Calculated properties

Task: estimate the r2SCAN+rVV10 with HSE06 band edges result for P63/mmc WS2(0001) on top of P-3m1 SnS2(0001).
Answer: Ev(WS2) - Ev(SnS2) 1.82 eV and Ec(WS2) - Ec(SnS2) 1.04 eV